Computed values

Crystal & Symmetry & System & Method & Result & observed \\
\hline
Al3PAs2 & Imm2 & - & rev-vdW-DF2 & orientationally averaged effective hole mass (harmonic average) 0.276 m₀ & - \\
Hf₄GeC₃ & Pm-3m, #221 & - & MGGAC & computed band-gap energy 0.0 eV & - \\
BaTiS₃ & C2/m, #12 & in the BaHfS₃ lattice & r²SCAN & mean nearest-neighbour distance 2.609 Å; mean Ti-site bond distance (CN = 6) 2.471 Å & - \\
BaAl2O4 & P6322 & - & r2SCAN+D3(BJ) & average high-frequency dielectric constant 2.866; static refractive index n(0) averaged over directions 1.693; linear birefringence (e-ray index minus o-ray index) 0.010 & BaAl2O4 (P63): refractive index = 1.683 (at 589 nm) \\